DFT results

Calculations on Ba$_2$Ca$_2$Cd$_2$AsPBi$_2$ [Cm, No. 8] with r2SCAN yield a mean electron mass of 0.14 m_e.
With PBEsol, we obtain for A15 RhCr$_3$ a volume of 11.9 Å³/atom.
With PBEsol+D3(BJ), we obtain for CsBeCl$_3$ (cesium beryllium chloride) [C2/m, No. 12] a mean electron mass of 0.42 m_e.
Calculations on the (11$\bar{2}$0) surface of InBiO$_2$ (indium bismuth oxide) [R$\bar{3}$m, No. 166] (8.4 Å film) with r2SCAN+D3(BJ)-ATM yield a surface energy of 1.08 J/m2.
Calculations on intermetallic Ni$_7$Al$_3$ [C2/m, No. 12] with MEAM (force field) yield a bulk modulus of 173 GPa.
With OFR2, we obtain for Sr substituting for K (12-fold site) in K3Zn2F7 [I4/mmm] (1 in 6) a calculated widest gap near the Fermi level of 3.909 eV and a calculated gap between filled and empty levels of 0.000 eV.
With PBEsol, we obtain for AgSnInSe$_3$ (silver tin indium selenide) [Cmcm, No. 63] a mean electron mass of 0.20 m_e.
Calculations on the (100) intermetallic PdAu surface [Pmma, No. 51] (4.7 Å film) with optB88-vdW yield a density of states within about 0.2 eV of the Fermi level of 0.973 states/eV per atom.
With rev-vdW-DF2, we obtain for the (100) intermetallic Sr$_3$Al$_2$Sn$_2$ surface [Immm, No. 71] (6.7 Å film) a density of states within about 0.2 eV of the Fermi level of 0.796 states/eV per atom.
Calculations on the point defect Si$_{Ga}$ (site 1 of 3) in intermetallic MnGa [R$\bar{3}$m, No. 166] (1 in 13) with r2SCAN yield a density of states within about 0.4 eV of the Fermi level of 0.512 states/eV per atom, a spin polarisation near the Fermi level of -23.76 % and a largest spin moment on one atom of 3.199 μB.
Calculations on the point defect Ti$_{Hf}$ in intermetallic HfZrZn$_4$ [F$\bar{4}$3m, No. 216] (1 in 4) with PBEsol yield a substitution energy of -0.13 eV.
With r2SCAN, we obtain for the (101) RuSrPF surface [P4/nmm, No. 129] (14.5 Å film) a mean distance to the nearest neighbour of 2.370 Å, a distance between the film's outermost nuclei of 13.57 Å and a shortest distance between two atoms of 2.252 Å.
With r2SCAN, we obtain for Ba$_3$SrCu$_2$O$_6$ (barium strontium copper oxide) [C2, No. 5] an energy of mixing from Ba2CuO3 and Sr2CuO3 in the Immm structure of 14.85 meV/atom.
With HSEsol, we obtain for Sc3Si5 [P31m] (remark: doubtful: the average over energy may be far from the value at the Fermi level itself, and can even change the other way) a density of states within about 0.4 eV of the Fermi level of 0.306 states/eV per atom.
Calculations on InAu$_4$Sb$_3$O$_8$ [R$\bar{3}$m, No. 166] with r2SCAN yield a density of 8.754 g/cm³, a mean distance to the nearest neighbour of 2.091 Å, a lattice constant a of 7.061 Å, a lattice constant c of 18.40 Å, a mean distance from In to its 6 nearest neighbours of 2.198 Å and a mean distance from Sb to its 6 nearest neighbours of 2.317 Å.
Calculations on the neutral point defect Mo$_{Ir}$ in intermetallic WMoRu$_4$Ir$_2$ [Amm2, No. 38] (32-atom cell) with PBEsol yield a density of states within about 0.4 eV of the Fermi level of 0.764 states/eV per atom.
Calculations on a neutral S vacancy (next to 3 W) in WMo3S4Te4 [P-6m2] (48-atom cell, from the pure elements) with PET-OMat-S (machine-learned potential) (remark: doubtful: it includes the strain energy of another functional's geometry) yield a defect formation energy of 3.43 eV.
Calculations on the (001) surface of NaIn$_2$I$_3$ (sodium indium iodide) [Immm, No. 71] (21.5 Å film) with PBEsol yield an electron affinity of 3.42 eV.
With r2SCAN, we obtain for Pd$_{13}$Si$_2$ (palladium silicide) [P$\bar{1}$, No. 2] an energy of formation of -0.31 eV/atom.
Calculations on the point defect Ni$_{Cu}$ in intermetallic Rh$_3$CuAl$_4$ [Pmmm, No. 47] (1 in 4) with r2SCAN yield a substitution energy of -0.70 eV.
Calculations on a neutral P vacancy defect (next to 2 Nb, 3 Ta and 1 W) in orthorhombic Ta4NbWP6 [Imm2, No. 44] (36-atom supercell) with r2SCAN yield a density of states within about 0.4 eV of the Fermi level of 0.318 states/eV per atom.
With r2SCAN, we obtain for a Ge atom occupying a P lattice site in monoclinic CsTaP2O8 [C2/m, No. 12] (1 out of 6) a net spin moment of the cell of 1 μB and a largest spin moment on one atom of 0.776 μB.
Calculations on Ge substituting for In in Mg2NbRh4In [P4/mmm] (1 in 4) with SG4 yield a density of states within about 0.4 eV of the Fermi level of 0.395 states/eV per atom.
Calculations on the point defect Ti$_{Sn}$ in Cu3Au-type SnPd$_3$ (1 in 8) with r2SCAN-L yield a calculated gap between filled and empty levels of 0.000 eV.